DFT results

Calculations on a Ga atom (with a share of the trapped electrons; neighbours O at 1.83, 1.86 and 1.96 Å; nearest metal In at 2.62 Å; 3.91 Å from the defect) at interstitial H (charge -1; as a hydroxyl; nearest metals Zn at 2.4 Å, Ga at 2.4 Å, Ga at 2.4 Å, Ga at 2.5 Å and Ga at 2.7 Å) in amorphous multicomponent oxide with In, Ga and Zn cations in a mole ratio of 1:4:1 with r2SCAN meta-GGA (remark: such values missed their lab check; a learned potential made the glass; metals trap two of the electrons, and in HSE06 such forms are almost never as stable as charge +1; includes a lasting rearrangement of the glass) yield a ⁷¹Ga C_Q of 21.4 MHz and an electric field gradient asymmetry parameter of 0.58. Calculations on O-site As in bixbyite indium oxide (spin magnetic moments of 1 and 0 μB in charge states +2 and +1, respectively) with r2SCAN meta-GGA (remark: it has rearranged away from the named sites; one charge is never the lowest (negative U); such energies were too low in their lab check) yield a vertical PL energy, conduction band electron captured by the defect at q = +2 of 0.08 eV and a vertical photoionization energy for electron emission from charge state +1 of 1.45 eV. With PBEsol on HSE06 geometries, we obtain for a complex of Hf-site Ti and Hf-site Ba in baddeleyite-type hafnium oxide (charge -3, spin 1/2, about C1 symmetry, nucleus: O with 3 Hf at 2.00 to 2.18 Å, 2.96 Å from the atom with the most spin) a ¹⁷O isotropic hyperfine coupling constant of -6.03 MHz, a ¹⁷O anisotropic hfi parameter (A∥ − a)/2 of -1.20 MHz, a ¹⁷O C_Q of 2.75 MHz and a ∫(ρ↑ − ρ↓) dV over the atom's Voronoi cell of 0.009 electrons. Calculations on the reaction Si-O + HF → Si-F + H-O of one molecule with one Si-O bond in non-crystalline La2Si2O7 (lowest obtained in a survey of bonds of the same type) with r²SCAN+rVV10 (remark: barely checked against measurements; a learned potential made the glass; probably about 0.2 eV too low, to judge by coupled cluster on molecules; the search is unsure in glasses with a metal; the molecule may have easier ways to react; the attacked bond doesn't fully break) yield an E_TS (vs. free gas + empty glass) of -0.63 eV.